* silver interstitial in amorphous As$_{2}$Se$_{3}$, net charge +1, mean of per-cell minimum-energy sites: r2SCAN (remark: this method missed its lab check; a learned potential made the glass; the guest binds to a flaw of the glass in some cells) distance from Ag to its nearest atom 2.58 Å
* interstitial Ag solute atom in amorphous Si:H with c_H = 10 at.%, net charge 0, mean of per-cell minimum-energy sites: r2SCAN (remark: this method missed its lab check; a learned potential made the glass; charge or spin leaves the guest in some cells) distance from Ag to its nearest atom 2.32 Å